Simulation summary

compound  space group  functional  average distance between each Pt atom and its closest neighbour [Å]  average distance between each Pd atom and its closest neighbour [Å]
Pt₂PdMgN₃F₃  Pm  GGA-PBE  1.949  1.862